melt-quenched amorphous InGaZnO4 (quench rate 270 K/ps), O vacancy (charge +1; the missing O was bonded to 2 In, 1 Ga and 1 Zn; nearest metals In at 1.9 Å, Zn at 2.3 Å, In at 2.8 Å, Ga at 3.3 Å and Ga at 3.4 Å)
functional: r2SCAN
remark: not checked against measurements; a learned potential made the glass; it may ionize in a larger cell; this form is never the stable one in HSE06
standard deviation of the whole ESR pattern from In, Ga and H hyperfine splittings: 463.2 mT
standard deviation of the whole ESR pattern from In, Ga and H hyperfine splittings (without the nucleus that adds most): 27.3 mT
participation ratio of the spin (as a share of a cell of about 170 atoms): 0.037